Calculated properties

## amorphous SiO2 with 1.4 free OH per nm², etch step (*O)SiF3 + HF(g) + H2O(g) → *OH + H2O(g) + SiF4(g) (HF breaking the last Si-O back bond, with H2O as the proton's relay; once the site has reacted with 2 HF), at the Si that starts bonded to F at 1.56, F at 1.57, F at 1.58 and O at 1.59 Å, whose 1.59 Å bond breaks, 1.45 nm² cell
HSE06-D3(BJ)//r2SCAN+rVV10 with a ωB97M-V cluster correction results
remark: not checked against measurements; one patch of a glass that a learned potential made; one site of one small amorphous model; the surface is metastable, as it has a lower form
reaction energy (from the separated reactants to the separated products): 0.00 eV
reaction energy (from the separated reactants to the adsorbed products, before desorption): -1.00 eV
desorption energy of both gaseous products: 1.01 eV